{"formula": "Na2Ti2NbTe5", "sg": "Pmm2", "case": "(001) surface", "xc": "r²SCAN", "surface energy [J/m²]": 0.5}
{"formula": "L21 Co₂MnAs", "case": "(100) surface plane", "xc": "r²SCAN", "work function [eV]": 4.9}
{"formula": "PtRh₁₁CrMo₃", "sg": "Amm2", "xc": "GGA-PBEsol", "volume [Å³ per atom]": 14}
{"formula": "RuZrF₈", "sg": "Cccm", "xc": "r2SCAN+rVV10", "net moment [μB per atom]": 0.0}